Computed values

According to PBEsol+SOC, Sr3NbFe2S9 (P-3m1) has a mean density of states in a window of roughly ±0.4 eV centred on EF of 0.570 states/eV per atom, a max. atomic spin moment ms of 2.507 μB and a maximum absolute local orbital moment of 0.062 μB.
At the r2SCAN+SOC level, LaRuIrAsP (C222) shows a mean density of states in a window of roughly ±0.4 eV centred on EF of 0.467 states/eV per atom and a relative energy vs. C2221 ordering of 6.890 meV atom⁻¹.